Ni at the Σ9 (221)[1-10] symmetric tilt grain boundary in fcc Cu, substituting for Cu 2.2 Å from the boundary plane, one solute atom per 0.77 nm² by r²SCAN (remark: this method missed its lab check) => segregation energy ΔE$_{seg}$ from a bulk Cu substitutional site (negative if bound) 0.06 eV